| compound | symmetry | system | theory | remark | A_iso(³¹P) [MHz] | anisotropic part of the ³¹P hyperfine tensor, (A∥ − a_iso)/2 [MHz] |
|---|---|---|---|---|---|---|
| zinc-blende GaP | F-43m | Te on P's site next to interstitial H, charge +1, spin 1/2, about Cs symmetry, nucleus: P with 1 H at 1.50 Å and 4 Ga at 2.36 to 2.62 Å, 2.62 Å from the atom with the most spin | PBEsol on HSE06 geometries | this charge is never the stable one; the isotropic part lacks core polarization; in a test radical the isotropic part was over 25% off the all-electron value | 124 | -4.65 |
| cubic InP | F-43m | phosphorus–phosphorus defect pair (P_{In}–P_{In}), charge +1, spin 1/2, about C1 symmetry, nucleus: P with 4 In at 2.56 to 2.59 Å, 4.21 Å from the atom with the most spin | PBEsol on HSE06 geometries | this charge is never the stable one; the isotropic part lacks core polarization; in a test radical the isotropic part was over 25% off the all-electron value | 107 | 7.34 |